Ca3SeSi2C (Cmmm) | DFT (r2SCAN) | ΔH$_f$: -0.6 eV/atom
CaSr$_2$Te$_3$ (P$\bar{3}$m1, #164) | MACE-MPA-0 (machine-learned potential) | ΔH$_f$: -1.7 eV/atom